gas-phase ligand exchange between SnCl4 and SiH(CH3)3 to form SnHCl3 and SiCl(CH3)3 was studied in ωB97X-D3(BJ), where its Sn-H distance (new bond, first product) equals 1.69 Å, its Mayer bond order of the new Sn-H bond in the first product equals 0.91, its Hirshfeld partial charge on the Sn atom of the first product equals 0.55 e, its length of the newly formed Si–Cl bond in the second product equals 2.08 Å, its Mayer bond order between the newly bonded Si and Cl atoms in the second product equals 1.09 and its Si Hirshfeld charge (product 2) equals 0.39 e.